Calculated properties

rhombohedral PdSr (R3̄m) / HSE06 / cell volume per atom: 34.8 A^3/atom
Zr3RhAl3Sn2 (P-62m) / PET-OMat-S (machine-learned potential) / G_Hill: 47.68 GPa / polycrystalline Young's modulus (Hill): 124.0 GPa / stiffness matrix element C11: 151.3 GPa / stiffness matrix element C12: 79.34 GPa / stiffness matrix element C13: 76.91 GPa / stiffness matrix element C33: 166.2 GPa
Y2NBi (P4/nmm) / PET-OMAD-S (machine-learned potential) / formation enthalpy: -1.41 eV atom⁻¹
cubic ordered Ta₀.₅Nb₀.₅Co₃ (Fm3̄m), under biaxial strain of +1% in the (110) plane / PET-OMat-S (machine-learned potential) / cell volume per atom: 12.2 A^3/atom
monoclinic Al₂Ga₃N₄P (Cm), (010) biaxial strain, ε∥ = +2%, ε⊥ = 0 / r2SCAN (remark: without LO-TO splitting) / highest optical phonon frequency at Γ: 657 cm⁻¹
In5P2As2Sb (Cm), +1.6% uniaxial strain along [100], other dimensions held / r2SCAN (remark: without LO-TO splitting) / highest optical phonon frequency at Γ: 307 cm⁻¹
tetragonal Fe₅W₃ (P4/mmm), pressure: 1.5 GPa / r2SCAN / ΔV/V0: -0.622 %
rhombohedral ordered Mg₀.₅Cd₀.₂₅Zn₀.₂₅S (R3m) / PET-MAD-S 1.6 (machine-learned potential) (remark: without LO-TO splitting) / highest optical phonon frequency at Γ: 376 cm⁻¹